Computed values

Within rev-vdW-DF2, H adatom on the Rh(111) surface with an initial I areal density of 6.0 nm⁻² (supercell area of 1.01 nm²) is found to have a shortest interfacial H–Rh bond, adsorbate H to surface Rh of 1.81 Å.